First-principles data

## diamond cubic Si in Fd-3m, B on Si's site next to In on Si's site, charge -1, spin 1/2, about C3v symmetry, nucleus: Si with 4 Si at 2.36 to 2.39 Å, 3.54 Å from the atom with the most spin, mean of 3 alike
r2SCAN on HSE06 geometries results
net spin within the atom's Voronoi cell: 0.046 electrons